crystal & space group & theory & theoretical least direct gap [eV] & theoretical band gap with spin-orbit coupling [eV] & density [g/cm³] & energy above competing phases [meV/atom] \\
\hline
Ag₂CdSnTe₄ & I4̄2m & HSE06 hybrid DFT & 0.61 & 0.37 & 5.83 & -5 \\